DFT results

Ca₂AsBr in R3̄m by r2SCAN+rVV10 → magnetic moment 0.0 μB per atom
wurtzite-derived Mg₂PN₃ by DFT (r2SCAN) → magnetic moment 0.0 μB per atom
AgGa₂Te₃I in Cm by r2SCAN+rVV10 → magnetic moment 0.0 μB per atom
CuGa₂Te₃I in Cm by r2SCAN+rVV10 → magnetic moment 0.0 μB per atom
Sr₂PI in R3̄m by r2SCAN+rVV10 → magnetic moment 0.0 μB per atom